orthorhombic Rb₂PdF₃Br (Amm2)
functional: HISS
computed Eg (direct): 3.769 eV

tetragonal Pd₉AgBi₂ (P4/mmm), zinc dopant on a palladium site (site 2 of 4), 1 in 18
functional: GGA-PBEsol
DOS within ~0.4 eV of EF: 0.553 states/eV per atom

tetragonal Cs₂HfBrI₅ (I4mm), neutral antisite iodine on the hafnium sublattice, 36-atom cell
functional: r2SCAN meta-GGA
net spin magnetisation per cell: 1 Bohr magnetons
maximum spin magnetic moment on a single atom: 0.314 Bohr magnetons

orthorhombic Au₄CuGa (Cmmm)
functional: GGA-PBEsol
lowest zone-centre optic mode frequency (negative when imaginary): 60.72 cm^-1